Calculated properties

formula; symmetry; method; ħω_p (minimum over directions) [eV]; largest plasma energy ħω_p along any direction [eV]; root-mean-square band velocity at EF [10⁵ m/s]; ρ0λ [10⁻¹⁶ Ω m²]; ρλ along the best axis [10⁻¹⁶ Ω m²]; resistivity scaling figure of merit ρ0 × λ (worst axis) [10⁻¹⁶ Ω m²]
tetragonal CsCo2As2; I4/mmm, No. 139; r2SCAN; 1.17; 3.61; 4.68; 25.9; 18.2; 176.2
monoclinic SrHf3S6; C2/m, No. 12; r2SCAN; 1.00; 4.26; 5.82; 23.3; 15.9; 283.8
monoclinic Li6B3Sb; C2/m, No. 12; r2SCAN; 0.94; 6.92; 9.77; 28.0; 10.1; 529.6
tetragonal ScHf2ZrN4; P4/mmm, No. 123; r2SCAN; 7.86; 7.87; 10.11; 8.3; 8.2; 8.3